Computed values

orthorhombic InAlB₂Sb₂P₂ (space group Pmm2) | r2SCAN+SOC (remark: doubtful: the cell and its end members may not have kept one structure) | mixing energy relative to InAlB₂P₄ and InAlB₂Sb₄ in the Pmm2 structure 59.79 meV atom⁻¹